Simulation summary

crystal & space group & case & method & lattice constant a [Å] & average of the 8 shortest interatomic distances from the doping site [Å] & lattice volume change on a per-atom basis [%] \\
\hline
D03 Fe3Ga & Fm-3m & Ni substituting for Ga, 25% Ni & PBEsol & 5.663 & 2.418 & -0.182 \\